Simulation summary

- unmodified tungsten (110), ordered monolayer of the amine C18H39N (R-NH2 → RNH2*, R = octadecyl), 4.04 molecules/nm², 2 per cell: optB88-vdW on rev-vdW-DF2 geometries (remark: not checked against measurements; noisy by about 0.05 eV) φ (uncoated substrate) 5.07 eV
- additional H adatom on Mo(110) already carrying 4.6 H atoms/nm², in-plane cell area 1.75 nm²: RPBE//rev-vdW-DF2 (remark: the same calculation in rev-vdW-DF2 missed its lab check on clean surfaces) formation energy w.r.t. H2 gas -0.61 eV
- α-quartz SiO2 (space group P3221), B on Si's site, in its lowest form at each charge: HSE06 (remark: the supercell may bias an open shell's anisotropy; not checked against measurements) biaxial strain coefficient of the formation energy, (001) plane, tensile strain positive, charge state q = 0 22 meV/%, rate of change of the formation energy with uniaxial-stress tensile strain along [100], q = 0, lowest value over orientations -8 meV/%, maximum ∂E_form/∂ε over orientations, uniaxial tension along [100] with lateral relaxation, charge state 0 40 meV/%
- 2-atom Mo cluster on TiN(111) capped by 1 ML NH occupying the N sites of the following layer: r2SCAN+rVV10 (remark: an idealized termination; this method missed its lab check; reactions weren't searched for, so a lower one may exist) energy of the configuration with broken surface bonds relative to the lowest-energy intact one -1.96 eV